rock-salt potassium chloride, (110) surface plane, 6.8 Å thick by PET-MAD-S 1.6+D3(BJ) (machine-learned potential) → surface energy 0.4 J/m2 [measured: KCl (Fm-3m): surface energy 0.11 J/m² (298 K)]
Ir$_3$Rh (space group C2/m), (010) surface plane, 4.1 Å thick by DFT (PBEsol) → surface energy 3.2 J/m2
Li$_2$ZnGe (space group F$\bar{4}$3m), (110) surface plane, 8.6 Å thick by PBE+D3(BJ) (remark: doubtful: it includes the strain energy of another functional's geometry) → surface energy 1.0 J/m2
YCuTe$_2$ (space group P3m1), (11$\bar{2}$0) surface plane, 8.6 Å thick by PET-OMat-S (machine-learned potential) → surface energy 0.4 J/m2
Sr3Hg2 (space group P4/mbm), (100) surface, 4.6 Å film by DFT (PBE) → surface energy 0.5 J/m2
LiC (space group Immm), (010) surface plane, 16.9 Å thick by PBE+D3(BJ) (remark: doubtful: it includes the strain energy of another functional's geometry) → surface energy 1.1 J/m2
TiMoN$_2$ (space group P$\bar{3}$m1), (11$\bar{2}$0) surface plane, 9.9 Å thick by PET-OMat-S (machine-learned potential) → surface energy 2.0 J/m2
PtPdGeSi (space group Pmc21), (010) surface, 18.5 Å film by DFT (PBE) → surface energy 1.6 J/m2
YMnAs2 (space group P4/nmm), (100) surface, 3.9 Å film by r2SCAN meta-GGA (remark: doubtful: it includes the strain energy of another functional's geometry) → surface energy 1.2 J/m2
rutile MgF2 (space group P42/mnm), (100) surface, 7.0 Å film by SevenNet-0 (machine-learned potential) → surface energy 0.7 J/m2
AuGaAl (space group R$\bar{3}$m), (11$\bar{2}$0) surface plane, 6.4 Å thick by DFT (PBE) (remark: doubtful: it includes the strain energy of another functional's geometry) → surface energy 0.9 J/m2
GaAl$_2$Sb$_3$ (space group Imm2), (010) surface plane, 19.6 Å thick by DFT-LDA (remark: doubtful: it includes the strain energy of another functional's geometry) → surface energy 0.8 J/m2
β-silicon nitride, (0001) surface plane, 7.3 Å thick by DFT (PBE) (remark: doubtful: it includes the strain energy of another functional's geometry) → surface energy 2.7 J/m2 [measured: Si3N4 (phase not stated): mean surface energy 1.8 J/m² (clean powder surface)]
bcc tantalum, (110) surface plane, 13.9 Å thick by DFT (PBE) (remark: doubtful: it includes the strain energy of another functional's geometry) → surface energy 2.4 J/m2 [measured: Ta (Im-3m): mean surface energy 2.5 J/m² (solid at melting point)]
scandium tantalate (space group Cmmm), (100) surface plane, 6.7 Å thick by MACE-MPA-0 (machine-learned potential) → surface energy 1.3 J/m2
cubic Na3SbSe4 (space group I-43m), (001) surface, 14.8 Å film by revPBE+D3(BJ) (remark: doubtful: it includes the strain energy of another functional's geometry) → surface energy 0.6 J/m2
C49 titanium disilicide, (001) surface plane, 5.4 Å thick by DFT (PBE) → surface energy 1.7 J/m2
IrPtSi$_2$ (space group Pmn2$_1$), (100) surface plane, 3.5 Å thick by PET-MAD-S 1.6 (machine-learned potential) → surface energy 1.5 J/m2
rutile-type tungsten dioxide, (100) surface plane, 10.0 Å thick by WC (remark: doubtful: it includes the strain energy of another functional's geometry) → surface energy 1.7 J/m2
NiAs-type vanadium phosphide (space group P6$_3$/mmc), (10$\bar{1}$0) surface plane, 10.7 Å thick by SevenNet-0 (machine-learned potential) → surface energy 1.2 J/m2
BaFe$_2$PAs (space group I4mm), (100) surface plane, 7.7 Å thick by PET-OMat-S (machine-learned potential) → surface energy 1.1 J/m2
NiAg$_2$Al$_5$ (space group Pmm2), (110) surface plane, 7.0 Å thick by EAM (force field) → surface energy 1.0 J/m2
AlB$_2$N$_3$ (space group Cc), (010) surface plane, 4.0 Å thick by DFT (PBEsol) → surface energy 2.6 J/m2
PtCu$_2$ (space group I4/mmm), (001) surface plane, 4.9 Å thick by PET-OMat-S (machine-learned potential) → surface energy 1.6 J/m2